Sc4Co in No. 87, under biaxial strain of +1% in the (100) plane, other dimensions fixed; r2SCAN+rVV10; near-Fermi-level density of states (DOS, window half-width ≈ 0.2 eV): 1.098 states/eV per atom